## monoclinic HfI$_8$Sn [P2]
PET-MAD-S 1.6+D3(BJ) (machine-learned potential) results
shear modulus (Hill average): 8.05 GPa
Young's modulus (Hill average): 19.95 GPa
Poisson's ratio (Hill average): 0.239

## B4 MgS
DFT-r2SCAN results
shear modulus (Hill average): 20.95 GPa
Young's modulus (Hill average): 56.30 GPa
Poisson's ratio (Hill average): 0.344
longitudinal speed of sound in a polycrystal: 6.526 km/s
transverse speed of sound in a polycrystal: 3.187 km/s
elastic Debye temperature: 376.5 K

## cubic Ge$_2$Lu$_2$O$_7$ [Fd-3m], at the lattice parameters of Lu$_2$Zr$_2$O$_7$
DFT-PBEsol results
shear modulus (Hill average): 70.66 GPa
Young's modulus (Hill average): 170.2 GPa
elastic constant C11: 238.6 GPa
elastic constant C12: 24.44 GPa
elastic constant C44: 53.18 GPa

## orthorhombic AsClCuGa [I2$_1$2$_1$2$_1$]
PET-OMAD-S (machine-learned potential) results
shear modulus (Hill average): 20.51 GPa
Young's modulus (Hill average): 53.82 GPa

## YSc2GaN4 [P4/mmm], on the lattice of YSc2InN4
DFT (LDA) results
shear modulus (Hill average): 115.6 GPa
Young's modulus (Hill average): 277.1 GPa
elastic constant C11: 337.1 GPa
elastic constant C12: 41.52 GPa
elastic constant C13: 96.93 GPa

## AuAg2Bi [P-6m2]
MACE-MPA-0 (machine-learned potential) results
shear modulus (Hill average): 9.47 GPa
Young's modulus (Hill average): 27.06 GPa
elastic constant C11: 68.44 GPa
elastic constant C12: 55.69 GPa
elastic constant C13: 60.86 GPa
elastic constant C33: 103.0 GPa

## trigonal Ag$_2$Li [P-3m1]
PET-OMAD-S (machine-learned potential) results
shear modulus (Hill average): 29.87 GPa
Young's modulus (Hill average): 78.23 GPa
elastic constant C11: 134.4 GPa
elastic constant C12: 58.76 GPa
elastic constant C13: 28.52 GPa
elastic constant C33: 121.5 GPa

## orthorhombic AlO$_3$Sc [Imma]
MACE-MPA-0 (machine-learned potential) results
shear modulus (Hill average): 88.66 GPa
Young's modulus (Hill average): 228.9 GPa
energy relative to the I4/mcm structure: -120.7 meV/atom
Poisson's ratio (Hill average): 0.291
longitudinal speed of sound in a polycrystal: 8.576 km/s
transverse speed of sound in a polycrystal: 4.655 km/s
observed: AlO3Sc (Pnma): transverse speed of sound = 4.86 km/s (polycrystal, bulk density 4.15 g/cm3); AlO3Sc (perovskite, Pnma): shear modulus = 140 GPa (isotropic aggregate value), longitudinal speed of sound = 10.08 km/s (isotropic aggregate value)

## zinc-blende GeSi [F-43m]
optB88-vdW results
shear modulus (Hill average): 56.15 GPa
Young's modulus (Hill average): 133.4 GPa
energy relative to the Pmm2 structure: 4.74 meV/atom

## TaWCr2P4 [Amm2]
PET-OMat-S (machine-learned potential) results
shear modulus (Hill average): 111.8 GPa
Young's modulus (Hill average): 282.3 GPa
Poisson's ratio (Hill average): 0.262
longitudinal speed of sound in a polycrystal: 6.243 km/s
transverse speed of sound in a polycrystal: 3.543 km/s
elastic Debye temperature: 488.8 K

## tetragonal PbSSnTe [P4/mmm]
optB88-vdW results
shear modulus (Hill average): 26.05 GPa
Young's modulus (Hill average): 64.96 GPa
elastic constant C11: 75.81 GPa
elastic constant C12: 41.93 GPa
elastic constant C13: 9.12 GPa
elastic constant C33: 113.4 GPa

## orthorhombic AgCu$_2$Sn [Pmm2]
PET-OMat-S (machine-learned potential) results
shear modulus (Hill average): 24.52 GPa
Young's modulus (Hill average): 67.44 GPa